Calculated properties

According to r2SCAN shifted to the HSE06 gap, langasite-type calcium tantalum gallium silicate has a static index of refraction (electronic only) of 1.78, an electronic dielectric constant of 3.15, a refractive index at 589 nm of 1.80, a long-wavelength Δn of 0.043, an optical anisotropy Δn (589 nm) of 0.047 and an Abbe no. of 50.
At the r2SCAN+rVV10 shifted to the HSE06 gap level, C7H6K3N3O4PbS3 [P21/m] shows a static index of refraction (electronic only) of 1.77, an electronic dielectric constant of 3.12, a refractive index at 589 nm of 1.81, a long-wavelength Δn of 0.246, an optical anisotropy Δn (589 nm) of 0.276 and an Abbe no. of 25.
At the r2SCAN+rVV10 shifted to the HSE06 gap level, trigonal SrCdO2H2Cl2 [P3m1] shows a static index of refraction (electronic only) of 1.75, an electronic dielectric constant of 3.05, a refractive index at 589 nm of 1.77, a long-wavelength Δn of 0.014, an optical anisotropy Δn (589 nm) of 0.018 and an Abbe no. of 42.
According to r2SCAN shifted to the HSE06 gap, cubic lithium protactinium titanium oxide Li3PaTi4O12 [Im-3] has a static index of refraction (electronic only) of 2.35, an electronic dielectric constant of 5.53, a refractive index at 589 nm of 2.46, an Abbe no. of 16, a threshold energy for direct absorption of 1 per micrometer of 3.52 eV and a theoretical excess of the optical onset over the energy gap of 0.41 eV.
According to r2SCAN shifted to the HSE06 gap+SOC, tetragonal rubidium strontium protactinium oxide Rb2SrPa2O7 [I4/mmm] has a static index of refraction (electronic only) of 1.84, an electronic dielectric constant of 3.38, a refractive index at 589 nm of 1.87, a long-wavelength Δn of 0.056, an optical anisotropy Δn (589 nm) of 0.057 and an Abbe no. of 41.
According to r2SCAN+U+rVV10 shifted to the HSE06 gap, monoclinic Ge2VI6 [C2/m] has a static index of refraction (electronic only) of 2.57, an electronic dielectric constant of 6.61, a refractive index at 589 nm of 2.80, a long-wavelength Δn of 0.126, an optical anisotropy Δn (589 nm) of 0.188 and a threshold energy for direct absorption of 1 per micrometer of 2.78 eV.
At the r2SCAN+rVV10 shifted to the HSE06 gap level, triclinic C10H8O2 [P-1] shows a static index of refraction (electronic only) of 1.74, an electronic dielectric constant of 3.03, a refractive index at 589 nm of 1.77, a long-wavelength Δn of 0.079, an optical anisotropy Δn (589 nm) of 0.086 and an Abbe no. of 41.
According to r2SCAN shifted to the HSE06 gap+SOC, orthorhombic Bi3LiO4At2 [Amm2] has a static index of refraction (electronic only) of 2.84, an electronic dielectric constant of 8.07, a refractive index at 589 nm of 3.05, a long-wavelength Δn of 0.303, an optical anisotropy Δn (589 nm) of 0.158 and a threshold energy for direct absorption of 1 per micrometer of 1.07 eV.
According to r2SCAN shifted to the HSE06 gap, orthorhombic sodium tetrachloroberyllate [Pnma] has a static index of refraction (electronic only) of 1.59, an electronic dielectric constant of 2.52, a refractive index at 589 nm of 1.60, a long-wavelength Δn of 0.005, an optical anisotropy Δn (589 nm) of 0.005 and an Abbe no. of 53.
According to r2SCAN+rVV10 shifted to the HSE06 gap, rhombohedral C12H36I4O6S6Zn [R-3] has a static index of refraction (electronic only) of 2.00, an electronic dielectric constant of 4.01, a refractive index at 589 nm of 2.56, a long-wavelength Δn of 0.700, an optical anisotropy Δn (589 nm) of 1.890 and a threshold energy for direct absorption of 1 per micrometer of 2.49 eV.
At the r2SCAN+rVV10 shifted to the HSE06 gap level, Na2Ga2Te3Se [C2] shows a static index of refraction (electronic only) of 2.49, an electronic dielectric constant of 6.20, a refractive index at 589 nm of 2.74, a long-wavelength Δn of 0.119, an optical anisotropy Δn (589 nm) of 0.113 and a threshold energy for direct absorption of 1 per micrometer of 2.59 eV.
At the r2SCAN shifted to the HSE06 gap level, monoclinic cesium tetrafluoridobromate(III) [C2/c] shows a static index of refraction (electronic only) of 1.60, an electronic dielectric constant of 2.55, a refractive index at 589 nm of 1.62, a long-wavelength Δn of 0.153, an optical anisotropy Δn (589 nm) of 0.164 and an Abbe no. of 37.
According to r2SCAN shifted to the HSE06 gap+SOC, Cs2PtPo2 [Immm] has a static index of refraction (electronic only) of 2.76, an electronic dielectric constant of 7.64, a refractive index at 589 nm of 3.27, a long-wavelength Δn of 0.923, an optical anisotropy Δn (589 nm) of 1.698 and a threshold energy for direct absorption of 1 per micrometer of 1.66 eV.
According to r2SCAN+U+rVV10 shifted to the HSE06 gap, monoclinic nickel cobalt chloride NiCoCl4 [P2/m] has a static index of refraction (electronic only) of 1.90, an electronic dielectric constant of 3.61, a refractive index at 589 nm of 1.94, a long-wavelength Δn of 0.068, an optical anisotropy Δn (589 nm) of 0.076 and an Abbe no. of 32.
According to r2SCAN+rVV10 shifted to the HSE06 gap, triclinic vanadium(V) chloride [P-1] has a static index of refraction (electronic only) of 2.52, an electronic dielectric constant of 6.36, a refractive index at 589 nm of 3.45, a long-wavelength Δn of 0.335, an optical anisotropy Δn (589 nm) of 0.920 and a threshold energy for direct absorption of 1 per micrometer of 2.13 eV.
According to r2SCAN shifted to the HSE06 gap, orthorhombic Ca3H5Br [Cmcm] has a static index of refraction (electronic only) of 1.99, an electronic dielectric constant of 3.97, a refractive index at 589 nm of 2.07, a long-wavelength Δn of 0.020, an optical anisotropy Δn (589 nm) of 0.028 and an Abbe no. of 18.
According to r2SCAN+rVV10 shifted to the HSE06 gap, triclinic C10H16F6N10O2Si [P-1] has a static index of refraction (electronic only) of 1.70, an electronic dielectric constant of 2.90, a refractive index at 589 nm of 1.75, a long-wavelength Δn of 0.428, an optical anisotropy Δn (589 nm) of 0.485 and an Abbe no. of 22.
At the r2SCAN shifted to the HSE06 gap level, monoclinic thallium thulium scandium sulfide Tl3Tm2ScS6 [C2/m] shows a static index of refraction (electronic only) of 2.63, an electronic dielectric constant of 6.89, a refractive index at 589 nm of 2.83, a long-wavelength Δn of 0.107, an optical anisotropy Δn (589 nm) of 0.140 and a threshold energy for direct absorption of 1 per micrometer of 3.04 eV.
At the r2SCAN+U shifted to the HSE06 gap level, orthorhombic lanthanum nickel oxide La9Ni5O19 [Fmm2] shows a static index of refraction (electronic only) of 2.23, an electronic dielectric constant of 4.97, a refractive index at 589 nm of 2.52, a long-wavelength Δn of 0.173, an optical anisotropy Δn (589 nm) of 0.598 and a threshold energy for direct absorption of 1 per micrometer of 1.72 eV.
At the r2SCAN+U+rVV10 shifted to the HSE06 gap level, trigonal manganese tin chloride Mn2SnCl6 [P-31m] shows a static index of refraction (electronic only) of 1.99, an electronic dielectric constant of 3.97, a refractive index at 589 nm of 2.06, a long-wavelength Δn of 0.000, an optical anisotropy Δn (589 nm) of 0.003 and an Abbe no. of 18.
According to r2SCAN+rVV10 shifted to the HSE06 gap, C17H20AlNS [P-1] has a static index of refraction (electronic only) of 1.82, an electronic dielectric constant of 3.31, a refractive index at 589 nm of 1.90, a long-wavelength Δn of 0.442, an optical anisotropy Δn (589 nm) of 0.551 and an Abbe no. of 13.
According to r2SCAN shifted to the HSE06 gap, monoclinic ZrCu2Te2S [C2/m] has a static index of refraction (electronic only) of 3.38, an electronic dielectric constant of 11.4, a refractive index at 589 nm of 3.87, a long-wavelength Δn of 0.348, an optical anisotropy Δn (589 nm) of 0.603 and a threshold energy for direct absorption of 1 per micrometer of 1.01 eV.
At the r2SCAN shifted to the HSE06 gap level, monoclinic potassium zirconium fluoride [C2/c] shows a static index of refraction (electronic only) of 1.50, an electronic dielectric constant of 2.24, a refractive index at 589 nm of 1.51, a long-wavelength Δn of 0.034, an optical anisotropy Δn (589 nm) of 0.036 and an Abbe no. of 90. Experimentally, it has a refractive index of 1.455 (monoclinic, at 589 nm).
At the r2SCAN+rVV10 shifted to the HSE06 gap level, tetragonal UTl2Br5Cl [I4mm] shows a static index of refraction (electronic only) of 1.91, an electronic dielectric constant of 3.65, a refractive index at 589 nm of 1.95, a long-wavelength Δn of 0.004, an optical anisotropy Δn (589 nm) of 0.005 and an Abbe no. of 32.